Q: What does GGA-PBEsol give for S incorporated on the Si sublattice (SSi) in C54-titanium disilicide (remark: not checked against measurements)?
A: The formation energy relative to the unstrained crystal at -1.5% hydrostatic volume strain is -22 meV, the formation energy relative to the unstrained crystal at +1.5% hydrostatic volume strain is 20 meV, the formation energy relative to the unstrained crystal at -2% biaxial strain in the (001) plane is -62 meV, the formation energy relative to the unstrained crystal at +2% biaxial strain in the (001) plane is 15 meV, the change in defect formation energy at -1% strain under uniaxial stress along [100] is -11 meV and the change in defect formation energy at +1% strain under uniaxial stress along [100] is 7 meV.

Q: What does rev-vdW-DF2//r2SCAN+rVV10 give for the removal of one surface atom as Al(g) on Al(110) + 26.7 F/nm² (adsorbed on the bare surface) (0.90 nm² cell) (remark: not checked against measurements; a rebuilt layer, which a real surface needn't reach; an upper bound)?
A: The energy cost of removal at the easiest site found, with any ligands abstracted from the surface is 4.11 eV.

Q: What does B3LYP-D4/C-PCM give for TS2 for H₃PO₄-assisted Si–N hydrolysis of Si(NH₂)(OH)₂-N(SiH₃)₂ (Si3N4 cluster model) in water (3 further explicit waters, etchant at 1 mol/L, associative path; at this point: H transfer)?
A: The length of the Si–N bond to the leaving group is 1.757 Å and the unsigned wavenumber of the imaginary mode is 173 cm⁻¹.

Task: estimate the scalar-relativistic ωB97M-V result for the helium–technetium neutral-atom pair in isolation (lowest electronic state found, relative to the separate atoms) (remark: not checked against measurements).
Answer: two-body interaction energy at 0.7 Å separation 69.86 eV, two-body interaction energy at 0.8 Å separation 43.02 eV, two-body interaction energy at 0.9 Å separation 26.97 eV, two-body interaction energy at 1 Å separation 16.97 eV, two-body interaction energy at 1.1 Å separation 10.67 eV and two-body interaction energy at 1.2 Å separation 6.750 eV

Task: estimate the rev-vdW-DF2//r2SCAN+rVV10 result for the reaction SiH2(g) + H* → SiH3* (insertion in a surface bond) at a surface Si atom on H-terminated Si(001)-(2×1) under −3.0% biaxial strain (2.22 nm² cell) (remark: not checked against measurements; a structure isn't fully relaxed).
Answer: pre-reaction adsorption energy, negative when bound -1.11 eV and E(product) − E(separated reactants) -2.75 eV

Task: estimate the HSE06-D3(BJ)//r2SCAN+rVV10 result for the reaction C4H10O3P* + H2 → BuPO3H2 + H* at a full inhibitor layer of butylphosphonic acid (bound by BuPO3H2 + OH* → PC4H10O3* + H2O; 5.4 per nm²) on OH-terminated amorphous Al₂O₃ (7.2 OH nm⁻²) (1.11 nm² cell) (remark: r2SCAN+rVV10 missed its lab check on layers' densities and losses; one patch of a glass that a learned potential made; the reference surface relaxed to a lower form; the slab has a lower form).
Answer: energy change of reaction from isolated reactants to adsorbed products 1.60 eV

Task: estimate the DD-RSH-CAM result for a substitutional Cd dopant (CdC) in cubic C (carbon) (space group Fd-3m) (remark: a charge may not be stable).
Answer: charge-state transition level (+2/+1) referenced to the VBM 0.01 eV and charge-state transition level (+2/+1) under the CBM 5.54 eV

Q: What does transition-state theory with Eckart tunneling on ωB97M-V//ωB97X-D3(BJ) give for the oxidative addition reaction Co(CH₂CHCH₂)(CO)₂ + Si₂H₆ → Co(CH₂CHCH₂)(SiH₃)₂(CO)₂ in the gas phase (remark: this method missed its lab check on rates; may be far slower at low pressure)?
A: The log10 k at 100 °C (high-pressure limit, k in cm³ molecule⁻¹ s⁻¹) is -19.4, the log10 k at 200 °C (high-pressure limit, k in cm³ molecule⁻¹ s⁻¹) is -18.4, the log10 k at 300 °C (high-pressure limit, k in cm³ molecule⁻¹ s⁻¹) is -17.7 and the log10 k at 400 °C (high-pressure limit, k in cm³ molecule⁻¹ s⁻¹) is -17.2.

Task: estimate the RPBE on r2SCAN+rVV10 geometries result for one Cu atom on free-standing pristine monolayer 1H-WSe2, at 2% biaxial tension (remark: the same calculation in r2SCAN+rVV10 missed its lab check).
Answer: binding energy at the global-minimum site with respect to the free atom, positive if bound 0.37 eV and energy of the transition state for crossing the sheet, with the free atom as zero 1.47 eV

Task: estimate the r2SCAN-D4/SMD//B3LYP-D4 result for the reaction of [SiH₂(OH)(BH₃)]⁻ with H₂O₂ in water to give [SiH₂(OH)(OBH₃)]⁻ and H₂O (undissociated molecules at 1 mol/L in pure water, no explicit solvent) (remark: checked against only a few measurements).
Answer: ΔrG(25 °C) -468.5 kJ/mol

Q: What does transition-state theory on optB88-vdW//r2SCAN+rVV10 give for the reaction [C4H9S]* + HfCp(NMe2)3 → NMe2* + [C4H9S]Hf(C5H5)(NMe2)2 (HfCp(NMe2)3 = (cyclopentadienyl)tris(dimethylamido)hafnium) at a full inhibitor layer of butanethiol (bound by BuSH → C4H9S* + ½ H2; 5.7 per nm²) on clean Ru(0001) surface (1.57 nm² cell, gas at 10 Pa) (remark: not checked against measurements; a structure isn't fully relaxed; a surface atom is drawn up, over an unknown barrier; an inhibitor lifts off the surface, over an unknown barrier; from a constrained structure, not a true saddle; the final products' energy is unknown; with estimated vibrations)?
A: The log10(net TOF / s⁻¹) at 150 °C, without competing reactions is -68.3, the log10(net TOF / s⁻¹) at 250 °C, without competing reactions is -56.6 and the log10(net TOF / s⁻¹) at 350 °C, without competing reactions is -48.6.

Q: What does r2SCAN+rVV10 give for tetragonal ZrO₂:Ce (P42/nmc, Ce at 6.25% of cations) (clamped to the polar phase's (111) plane at +2% biaxial strain, in its own lowest orientation, one quasi-random Zr30Ce2O64 cell) (remark: the tetragonal cell is distorted, and is tetragonal only on average)?
A: The cell volume per cation is 34.75 Å³ and the in-plane film stress, averaged over the two in-plane directions (tensile > 0) is 3.1 GPa.

Q: What does ωB97X-D3(BJ) give for gaseous PtBr(CO)⁻ (singlet, anion of: bromo(carbonyl)platinum)?
A: The zero-point vibrational energy is 0.249 eV, the lowest harmonic frequency is 70 cm⁻¹ and the highest normal-mode frequency (harmonic) is 2038 cm⁻¹.

Task: estimate the r²SCAN result for an O atom (bonded to 2 In and 2 Zn; 3.97 Å from the defect) at interstitial H (charge -1; as a hydroxyl; nearest metals Zn at 2.4 Å, In at 2.6 Å, Zn at 2.6 Å, In at 2.7 Å and Zn at 2.9 Å) in amorphous In-Ga-Zn oxide (In:Ga:Zn = 5:1:3) (remark: not checked against measurements; a learned potential made the glass; it may ionize in a larger cell; metals trap two of the electrons, and in HSE06 such forms are almost never as stable as charge +1; includes a lasting rearrangement of the glass; without the cell's charged background, about 0.2 eV higher per unit of positive charge; with the core hole its sign may differ).
Answer: initial-state oxygen 1s core-electron binding energy minus its mean value in the film without defects -0.09 eV and ΔEB(O 1s, initial state) with respect to the same site in the defect-free cell -0.35 eV

Q: What does RPBE give for the BH₃ adsorption complex on clean Ir(111) (coverage 0.98 per nm², reacted: split into BH (on Ir) and 2 × H (on Ir), 2 B-H bonds opened) (remark: the same calculation in r2SCAN+rVV10 missed its lab check; counts from the monomer, though the vapour can be largely dimers; other products may be lower)?
A: The reactive adsorption energy from the gas (negative if exothermic) is -2.54 eV.

Q: What does PBEsol ΔSCF on r2SCAN+rVV10 geometries give for an Al atom (in C2H6Al; bonded to 2 C, and to 2 O of the surface) of the adsorbed product of the step O-H* + AlMe3 → O-AlMe2* + CH4 on amorphous Ta2O5 with 4.7 OH per nm² (coverage 0.79 per nm²) (remark: not checked against measurements; one small patch, and a learned potential made the glass; the surface is metastable, as it has a lower form; the product may have lower forms)?
A: The core-level shift (CLS) of Al 2p3/2 relative to aluminum coordinated to 3 C in the free AlMe3 molecule is -2.24 eV.